Simulation summary

Calculations on the (11-20) surface plane of rhombohedral AlB3N4 (space group R3m, No. 160) (t_film = 5.4 Å) with PBEsol yield an electron affinity (EA) of 2.45 eV.
Calculations on monoclinic NaVF4 (space group P21/c, No. 14) with HSE06 yield a lattice parameter a of 7.982 Å, a unit-cell parameter b of 5.338 Å, a lattice parameter c of 7.582 Å, a theoretical density of 3.152 g/cm^3, a nearest-neighbor distance averaged over all atoms of 1.966 Å and a conventional unit-cell parameter β of 102.1 degrees.
Calculations on tetragonal Fe2Co3Pt5 (space group P4/mmm, No. 123) with PBEsol yield a density of states N(E) averaged over approximately E_F ± 0.2 eV of 0.993 states/eV per atom, a spin polarization near the Fermi level of -57.82 %, a G_VRH of 118.0 GPa, a Young's modulus (Voigt–Reuss–Hill average) of 304.7 GPa, an elastic modulus C11 of 453.3 GPa and an elastic modulus C12 of 108.3 GPa.
Calculations on a neutral F monovacancy (site 3 of 3) in monoclinic Zn3GeTe2F6 (space group C2, No. 5) (36-atom simulation cell) with PBEsol yield a M_tot per cell of 1 μ_B and a maximum local spin moment of 0.173 μ_B.